When Si substituting for Sb in GaAlSbBi in R3m (1 in 7) is calculated with rev-vdW-DF2 (remark: doubtful: it includes the strain energy of another functional's geometry), the substitution energy is 0.73 eV.

We ran PBEsol on a P substitutional on Si (P_Si) (site 5 of 5) in C₃Ge₂Si₅ in Cm, No. 8 (1 in every 15 substituted) and found that its N(E) within ~0.4 eV of E_F is 0.170 states/eV per atom.

We ran MACE-MPA-0 (machine-learned potential) on Ge₃HfO₈ in P2/m, No. 10 and found that its E_form is -2.22 eV per atom.

When a neutral missing Pb atom (V_Pb) in HfO₆Pb₂Ti in Amm2, No. 38 (relative to the pure elements, supercell of 30 atoms) is calculated with r2SCAN (remark: doubtful: it includes the strain energy of another functional's geometry), the defect formation energy is 5.07 eV.